According to DFT-PBEsol, the (100) surface of Cu2Sb-type MnAlGe (P4/nmm) (3.8 Å film) has an average nearest-neighbor distance ⟨dNN⟩ of 2.490 Å, a z_max − z_min of the slab's atomic positions of 2.641 Å and a shortest interatomic distance of 2.485 Å.
At the DFT-PBEsol level, a (001)-oriented surface of NiSrO2 (Cmcm) (t_film = 3.7 Å) shows an average nearest-neighbor distance ⟨dNN⟩ of 1.967 Å, a z_max − z_min of the slab's atomic positions of 2.208 Å and a shortest interatomic distance of 1.814 Å.
At the DFT (r2SCAN) level, the (001) surface of La3SiI5 (P-1) (9.1 Å film) shows an average nearest-neighbor distance ⟨dNN⟩ of 3.003 Å, a z_max − z_min of the slab's atomic positions of 8.713 Å and a shortest interatomic distance of 2.184 Å.
According to DFT (r2SCAN), the (11-20) surface of 3R-CaSi2 (R-3m) (3.8 Å film) has an average nearest-neighbor distance ⟨dNN⟩ of 2.475 Å, a z_max − z_min of the slab's atomic positions of 1.991 Å and a shortest interatomic distance of 2.241 Å.
According to DFT-PBEsol, the (001) surface of MoSi (P213) (9.7 Å film) has an average nearest-neighbor distance ⟨dNN⟩ of 2.486 Å, a z_max − z_min of the slab's atomic positions of 7.966 Å and a shortest interatomic distance of 2.434 Å.
According to DFT (LDA), the (001) surface of LaYO3 (C2/m) (5.7 Å film) has an average nearest-neighbor distance ⟨dNN⟩ of 2.235 Å, a z_max − z_min of the slab's atomic positions of 4.603 Å and a shortest interatomic distance of 2.208 Å.
At the DFT (r2SCAN) level, a (100)-oriented surface of Ga2InSb3 (I-4m2) (t_film = 4.4 Å) shows an average nearest-neighbor distance ⟨dNN⟩ of 2.648 Å, a z_max − z_min of the slab's atomic positions of 3.634 Å and a shortest interatomic distance of 2.608 Å.
According to DFT-PBEsol, the (110) surface of zinc-blende InSb (F-43m) (6.9 Å film) has an average nearest-neighbor distance ⟨dNN⟩ of 2.815 Å, a z_max − z_min of the slab's atomic positions of 5.154 Å and a shortest interatomic distance of 2.803 Å.
At the DFT-PBE level, a (10-10)-oriented surface of CuTa (R-3m) (t_film = 5.7 Å) shows an average nearest-neighbor distance ⟨dNN⟩ of 2.677 Å, a z_max − z_min of the slab's atomic positions of 4.534 Å and a shortest interatomic distance of 2.584 Å.
According to DFT-PBE, the (010) surface of NbW2Mo3 (Amm2) (9.0 Å film) has an average nearest-neighbor distance ⟨dNN⟩ of 2.695 Å, a z_max − z_min of the slab's atomic positions of 6.860 Å and a shortest interatomic distance of 2.643 Å.
According to DFT-PBEsol, the (101) surface of BaCr2As2 (I4/mmm) (7.6 Å film) (remark: not the ground state; doubtful) has an average nearest-neighbor distance ⟨dNN⟩ of 2.551 Å, a z_max − z_min of the slab's atomic positions of 5.950 Å and a shortest interatomic distance of 2.360 Å.
At the DFT-PBEsol level, the (10-10) surface of Mg3Li2Au (P-3m1) (8.0 Å film) shows an average nearest-neighbor distance ⟨dNN⟩ of 2.767 Å, a z_max − z_min of the slab's atomic positions of 7.010 Å and a shortest interatomic distance of 2.690 Å.
At the DFT-PBE level, a (11-20)-oriented surface of ordered Ta0.5Nb0.5C (R-3m) (t_film = 7.9 Å) shows an average nearest-neighbor distance ⟨dNN⟩ of 2.154 Å, a z_max − z_min of the slab's atomic positions of 6.341 Å and a shortest interatomic distance of 2.088 Å.
According to DFT-PBE, a (0001)-oriented surface of hexagonal close-packed zinc (t_film = 9.8 Å) has an average nearest-neighbor distance ⟨dNN⟩ of 2.656 Å, a z_max − z_min of the slab's atomic positions of 7.286 Å and a shortest interatomic distance of 2.656 Å.
According to DFT-PBEsol, a (110)-oriented surface of HgBa (Pm-3m) (t_film = 17.3 Å) has an average nearest-neighbor distance ⟨dNN⟩ of 3.457 Å, a z_max − z_min of the slab's atomic positions of 14.57 Å and a shortest interatomic distance of 3.397 Å.
At the DFT-PBE level, a (001)-oriented surface of orthorhombic platinum silicide (Pnma) (t_film = 6.0 Å) shows an average nearest-neighbor distance ⟨dNN⟩ of 2.424 Å, a z_max − z_min of the slab's atomic positions of 4.922 Å and a shortest interatomic distance of 2.403 Å.
At the DFT-PBEsol level, a (001)-oriented surface of AlMg (P2/m) (t_film = 22.7 Å) shows an average nearest-neighbor distance ⟨dNN⟩ of 2.870 Å, a z_max − z_min of the slab's atomic positions of 20.14 Å and a shortest interatomic distance of 2.793 Å.
At the DFT-PBE level, a (111)-oriented surface of Cu3Au-type Ir3Zr (t_film = 13.8 Å) shows an average nearest-neighbor distance ⟨dNN⟩ of 2.767 Å, a z_max − z_min of the slab's atomic positions of 11.46 Å and a shortest interatomic distance of 2.746 Å.
According to DFT-PBEsol, the (100) surface of TiMoN (Imma) (6.2 Å film) has an average nearest-neighbor distance ⟨dNN⟩ of 2.004 Å, a z_max − z_min of the slab's atomic positions of 4.412 Å and a shortest interatomic distance of 1.931 Å.
According to DFT-PBEsol, a (100)-oriented surface of PdPtGeSi (Pmn2_1) (t_film = 3.6 Å) has an average nearest-neighbor distance ⟨dNN⟩ of 2.413 Å, a z_max − z_min of the slab's atomic positions of 2.896 Å and a shortest interatomic distance of 2.372 Å.
According to PBE+D3(BJ), a nanosheet of tantalum ditelluride (TaTe2) (P6_3mc) (1 layer thick) has an average nearest-neighbor distance ⟨dNN⟩ of 2.799 Å, a distance between the outermost atomic planes of 3.680 Å and a cell parameter a of 3.653 Å.
At the DFT-PBEsol level, a film with its surfaces parallel to the (100) planes of silica (SiO2) (t ≈ 10 Å, outermost O atoms replaced with S) shows an average nearest-neighbor distance ⟨dNN⟩ of 1.811 Å, a distance between the outermost atomic planes of 11.25 Å and a distance from a substituent to the closest unsubstituted atom of the slab of 2.065 Å.
At the DFT-PBE level, a (110)-oriented surface of sodium carbide (NaC) (I4_1/acd) (t_film = 7.2 Å) shows an average nearest-neighbor distance ⟨dNN⟩ of 1.898 Å, a z_max − z_min of the slab's atomic positions of 5.741 Å and a shortest interatomic distance of 1.262 Å.
At the DFT-PBE level, the (010) surface of TiTaAl4 (Amm2) (3.9 Å film) shows an average nearest-neighbor distance ⟨dNN⟩ of 2.702 Å, a z_max − z_min of the slab's atomic positions of 2.257 Å and a shortest interatomic distance of 2.610 Å.